Calculated properties

RPBE at r2SCAN's lattice run on 4H-silicon carbide, complex formed by vanadium on the Si site and Si on the C site, 4H polytype, charge state +3, point group Cs finished: length of the shortest Si–C bond at the defect center = 1.769 angstrom